Simulation summary

[PET-OMAD-S (machine-learned potential)] ordered SnS0.5Se0.5 in R-3m, R-3m order with 50% unlike pairs: relative energy vs. the R-3m ordering with 12% heteroatomic pairs = 0.266 meV/atom